Computed values

1. Ba6GaI5 (C2/m): r2SCAN+rVV10 ΔE<sub>f</sub> -1.5 eV atom⁻¹
2. tetragonal As<sub>4</sub>CuSn<sub>2</sub>Zn (No. 82): r2SCAN+rVV10 ΔE<sub>f</sub> -0.1 eV atom⁻¹